monoclinic CsKO2Cl (space group Cm) was studied in SevenNet-0 (machine-learned potential) (remark: without LO-TO splitting), where its highest phonon wavenumber at q = 0 (without LO–TO splitting) equals 1125 1/cm.

Within HSE06, Rb2CdF2Cl2 (space group I4/mmm) (at 1.5 GPa) (remark: without LO-TO splitting) is found to have a highest phonon wavenumber at q = 0 (without LO–TO splitting) of 323 1/cm.

trigonal ordered Ga0.75Al0.25P0.25As0.75 (space group P3m1) (+1% (0001) biaxial strain) was studied in HSE06 (remark: without LO-TO splitting), where its highest phonon wavenumber at q = 0 (without LO–TO splitting) equals 382 1/cm.

Within r2SCAN, triclinic GaAsSSe3 (space group P1) (remark: without LO-TO splitting) is found to have a highest phonon wavenumber at q = 0 (without LO–TO splitting) of 381 1/cm.